Computed values

HSE06 gives Ga on Si's site next to In on Si's site in diamond cubic Si (space group Fd-3m) (in its lowest form at each charge) a relaxation volume (charge 0) of 16.2 Å³, a slope of the formation energy with tensile biaxial strain in the (001) plane (charge 0) of -124 meV/%, a slope of the formation energy with tensile strain under uniaxial stress along [110] (charge 0, minimum over orientations) of -105 meV/% and a slope of the formation energy with tensile strain under uniaxial stress along [110] (charge 0, maximum over orientations) of -12 meV/%.